Computed values

Crystal & Symmetry & Case & Functional & Remark & Result \\
\hline
InGa$_{2}$P$_{3}$ & P3m1, no. 156 & -3.6% equibiaxial strain in (11$\bar{2}$0), other strain components zero & PBE & without LO-TO splitting & highest phonon wavenumber at q = 0 (without LO–TO splitting) 394 cm^-1 \\
CrN & I4/mmm & at 2.5 GPa & r²SCAN & doubtful & mean density of states in a window of roughly ±0.4 eV centred on E$_{F}$ 0.110 states/eV per atom \\